First-principles data

At the r²SCAN+D3(BJ) level, NbWMo2S8 (Imm2) (-0.5% biaxial strain in the (010) plane) shows an a-axis length of 3.196 Å, a unit cell dimension b of 24.47 Å, a c-axis length of 5.543 Å, a mass density of 5.555 g/cm3, an average nearest-neighbor distance of 2.406 Å and a minimum distance from S to its nearest neighbors of 2.397 Å.
At the DFT-PBE level, Y2TaNbO8 (P2) (at 4 GPa) shows an a-axis length of 5.111 Å, a unit cell dimension b of 5.424 Å, a c-axis length of 5.303 Å, a mass density of 6.587 g/cm3, an average nearest-neighbor distance of 1.977 Å and a minimum distance from O to its nearest neighbors of 1.858 Å.
At the DFT-PBEsol level, hafnium titanate (#119) (P = 3 GPa) shows an a-axis length of 3.866 Å, a c-axis length of 9.933 Å, a mass density of 6.496 g/cm3, an average nearest-neighbor distance of 1.968 Å, a minimum distance from Ti to its nearest neighbors of 1.958 Å and a maximum first-shell Ti–neighbour separation r$_{max}$ of 1.966 Å. In the lab, HfTiO4 (Pbcn) at ambient pressure shows a density of 7.21 g/cm³.
According to DFT-PBEsol, InAl$_3$N$_4$ (#156) (P = 8 GPa) has an a-axis length of 3.162 Å, a c-axis length of 10.33 Å, a mass density of 4.677 g/cm3, an average nearest-neighbor distance of 1.890 Å, a minimum distance from N to its nearest neighbors of 1.849 Å and a maximum first-shell N–neighbour separation r$_{max}$ of 2.150 Å.
At the PBE+U level, Mg$_3$NiGe$_2$O$_8$ (#164) shows an a-axis length of 6.031 Å and a c-axis length of 4.997 Å.
According to DFT (LDA), Co$_4$InTl (#187) (P = 6 GPa) has an a-axis length of 4.231 Å, a c-axis length of 4.979 Å, a mass density of 11.94 g/cm3, an average nearest-neighbor distance of 2.441 Å, a minimum distance from Co to its nearest neighbors of 2.436 Å and a maximum first-shell Co–neighbour separation r$_{max}$ of 2.754 Å.
According to DFT-PBE, Co7Zn5BC2 (Pmma) has an a-axis length of 10.40 Å, a unit cell dimension b of 2.647 Å and a c-axis length of 11.36 Å.
At the DFT-PBEsol level, a free-standing 2D crystal of Mo$_2$SeS$_3$ (uniaxial Δa/a$_0$ = +1.2%, with a the shortest lattice vector) shows an a-axis length of 3.209 Å, a unit cell dimension b of 5.473 Å, an average nearest-neighbor distance of 2.407 Å, a thickness d from the bottommost to the topmost atom of 3.262 Å, a minimum distance from Mo to its nearest neighbors of 2.380 Å and a maximum first-shell Mo–neighbour separation r$_{max}$ of 2.520 Å.